First-principles data

crystal  space group  system  method  remark  binding energy of one added P atom [eV]
diniobium trioxide (Nb₂O₃)  C2/c, monoclinic  Pᵢ  DFT (r2SCAN)  with the framework broken  -3.96